ordered Hf₀.₂₅Zr₀.₇₅N (R3̄m)
functional: Ziman's formula (on r²SCAN's electron-phonon coupling, with PBEsol's spin-orbit correction)
rise of the phonon-limited resistivity with temperature at 300 K in r2SCAN, with any correction for spin-orbit coupling: 0.417 % per K

PtPb2 (I4/mcm)
functional: Ziman's formula (on r²SCAN's electron-phonon coupling, with PBEsol's spin-orbit correction)
rise of the phonon-limited resistivity with temperature at 300 K in r2SCAN, with any correction for spin-orbit coupling: 0.336 % per K

YAuIn (P-62m)
functional: Ziman's formula (on r²SCAN's electron-phonon coupling, with PBEsol's spin-orbit correction)
rise of the phonon-limited resistivity with temperature at 300 K in r2SCAN, with any correction for spin-orbit coupling: 0.342 % per K

IrY₃O (Cmcm)
functional: Ziman's formula (on r²SCAN's electron-phonon coupling, with PBEsol's spin-orbit correction)
rise of the phonon-limited resistivity with temperature at 300 K in r2SCAN, with any correction for spin-orbit coupling: 0.354 % per K

Pb4As3 (R-3m)
functional: Ziman's formula (on r²SCAN's electron-phonon coupling, with PBEsol's spin-orbit correction)
rise of the phonon-limited resistivity with temperature at 300 K in r2SCAN, with any correction for spin-orbit coupling: 0.343 % per K

NaAc3Se4 (Cmmm), spin-orbit: if heavy
functional: Ziman's formula (on r²SCAN's electron-phonon coupling, with PBEsol's spin-orbit correction)
rise of the phonon-limited resistivity with temperature at 300 K in r2SCAN, with any correction for spin-orbit coupling: 0.342 % per K

CuSbSe (Pmn2₁)
functional: Ziman's formula (on r²SCAN's electron-phonon coupling, with PBEsol's spin-orbit correction)
rise of the phonon-limited resistivity with temperature at 300 K in r2SCAN, with any correction for spin-orbit coupling: 0.343 % per K

ordered ZrSn₀.₅Ge₁.₅ (Pmma)
functional: Ziman's formula (on r²SCAN's electron-phonon coupling, with PBEsol's spin-orbit correction)
rise of the phonon-limited resistivity with temperature at 300 K in r2SCAN, with any correction for spin-orbit coupling: 0.365 % per K

rock-salt TaC (Fm3̄m)
functional: Ziman's formula (on r²SCAN's electron-phonon coupling, with PBEsol's spin-orbit correction)
rise of the phonon-limited resistivity with temperature at 300 K in r2SCAN, with any correction for spin-orbit coupling: 0.386 % per K

TlTc₂Hf₃ (P4/mmm)
functional: Ziman's formula (on r²SCAN's electron-phonon coupling, with PBEsol's spin-orbit correction)
rise of the phonon-limited resistivity with temperature at 300 K in r2SCAN, with any correction for spin-orbit coupling: 0.357 % per K

W₇Ta (P4/mmm)
functional: Ziman's formula (on r²SCAN's electron-phonon coupling, with PBEsol's spin-orbit correction)
rise of the phonon-limited resistivity with temperature at 300 K in r2SCAN, with any correction for spin-orbit coupling: 0.369 % per K

Sc₃CBi (Pm3̄m)
functional: Ziman's formula (on r²SCAN's electron-phonon coupling, with PBEsol's spin-orbit correction)
rise of the phonon-limited resistivity with temperature at 300 K in r2SCAN, with any correction for spin-orbit coupling: 0.377 % per K

Pt₂LaB₂C (I4/mmm)
functional: Ziman's formula (on r²SCAN's electron-phonon coupling, with PBEsol's spin-orbit correction)
rise of the phonon-limited resistivity with temperature at 300 K in r2SCAN, with any correction for spin-orbit coupling: 0.414 % per K

IrB₃ (P6₃/mmc)
functional: Ziman's formula (on r²SCAN's electron-phonon coupling, with PBEsol's spin-orbit correction)
rise of the phonon-limited resistivity with temperature at 300 K in r2SCAN, with any correction for spin-orbit coupling: 0.386 % per K

Sc₄GeTe₃ (I4/mmm)
functional: Ziman's formula (on r²SCAN's electron-phonon coupling, with PBEsol's spin-orbit correction)
rise of the phonon-limited resistivity with temperature at 300 K in r2SCAN, with any correction for spin-orbit coupling: 0.361 % per K

TlTi₂C MAX phase
functional: Ziman's formula (on r²SCAN's electron-phonon coupling, with PBEsol's spin-orbit correction)
rise of the phonon-limited resistivity with temperature at 300 K in r2SCAN, with any correction for spin-orbit coupling: 0.421 % per K

Sc5SbSe4 (Immm)
functional: Ziman's formula (on r²SCAN's electron-phonon coupling, with PBEsol's spin-orbit correction)
rise of the phonon-limited resistivity with temperature at 300 K in r2SCAN, with any correction for spin-orbit coupling: 0.349 % per K

ordered Hf₀.₅Zr₀.₅ (P6̄m2), spin-orbit: if heavy
functional: Ziman's formula (on r²SCAN's electron-phonon coupling, with PBEsol's spin-orbit correction)
rise of the phonon-limited resistivity with temperature at 300 K in r2SCAN, with any correction for spin-orbit coupling: 0.352 % per K

Ir₂Ta₂Sr (I4/mmm)
functional: Ziman's formula (on r²SCAN's electron-phonon coupling, with PBEsol's spin-orbit correction)
rise of the phonon-limited resistivity with temperature at 300 K in r2SCAN, with any correction for spin-orbit coupling: 0.354 % per K

Th2AsTe (R-3m), spin-orbit: if heavy
functional: Ziman's formula (on r²SCAN's electron-phonon coupling, with PBEsol's spin-orbit correction)
rise of the phonon-limited resistivity with temperature at 300 K in r2SCAN, with any correction for spin-orbit coupling: 0.342 % per K

Sr2IrO3 (Immm)
functional: Ziman's formula (on r²SCAN's electron-phonon coupling, with PBEsol's spin-orbit correction)
rise of the phonon-limited resistivity with temperature at 300 K in r2SCAN, with any correction for spin-orbit coupling: 0.416 % per K

Ta₃SiC (Cmcm)
functional: Ziman's formula (on r²SCAN's electron-phonon coupling, with PBEsol's spin-orbit correction)
rise of the phonon-limited resistivity with temperature at 300 K in r2SCAN, with any correction for spin-orbit coupling: 0.393 % per K

Hf6C (P-31m)
functional: Ziman's formula (on r²SCAN's electron-phonon coupling, with PBEsol's spin-orbit correction)
rise of the phonon-limited resistivity with temperature at 300 K in r2SCAN, with any correction for spin-orbit coupling: 0.361 % per K

Y3Zr2Sb3 (P63/mcm)
functional: Ziman's formula (on r²SCAN's electron-phonon coupling, with PBEsol's spin-orbit correction)
rise of the phonon-limited resistivity with temperature at 300 K in r2SCAN, with any correction for spin-orbit coupling: 0.360 % per K

CaLaPt2P2 (P-6m2), spin-orbit: if heavy
functional: Ziman's formula (on r²SCAN's electron-phonon coupling, with PBEsol's spin-orbit correction)
rise of the phonon-limited resistivity with temperature at 300 K in r2SCAN, with any correction for spin-orbit coupling: 0.369 % per K

HfSc₂N₃ (P3̄m1)
functional: Ziman's formula (on r²SCAN's electron-phonon coupling, with PBEsol's spin-orbit correction)
rise of the phonon-limited resistivity with temperature at 300 K in r2SCAN, with any correction for spin-orbit coupling: 0.491 % per K

Au₂SrSb₂ (P2₁/m)
functional: Ziman's formula (on r²SCAN's electron-phonon coupling, with PBEsol's spin-orbit correction)
rise of the phonon-limited resistivity with temperature at 300 K in r2SCAN, with any correction for spin-orbit coupling: 0.339 % per K

MoTa₃ (Immm)
functional: Ziman's formula (on r²SCAN's electron-phonon coupling, with PBEsol's spin-orbit correction)
rise of the phonon-limited resistivity with temperature at 300 K in r2SCAN, with any correction for spin-orbit coupling: 0.358 % per K

Hf₃NaTe₆ (P3̄m1)
functional: Ziman's formula (on r²SCAN's electron-phonon coupling, with PBEsol's spin-orbit correction)
rise of the phonon-limited resistivity with temperature at 300 K in r2SCAN, with any correction for spin-orbit coupling: 0.340 % per K

NbTa₄C₄ (I4/m)
functional: Ziman's formula (on r²SCAN's electron-phonon coupling, with PBEsol's spin-orbit correction)
rise of the phonon-limited resistivity with temperature at 300 K in r2SCAN, with any correction for spin-orbit coupling: 0.430 % per K

ZrLu₂N₂ (Immm)
functional: Ziman's formula (on r²SCAN's electron-phonon coupling, with PBEsol's spin-orbit correction)
rise of the phonon-limited resistivity with temperature at 300 K in r2SCAN, with any correction for spin-orbit coupling: 0.420 % per K

Nb₂HfP (Cmcm)
functional: Ziman's formula (on r²SCAN's electron-phonon coupling, with PBEsol's spin-orbit correction)
rise of the phonon-limited resistivity with temperature at 300 K in r2SCAN, with any correction for spin-orbit coupling: 0.376 % per K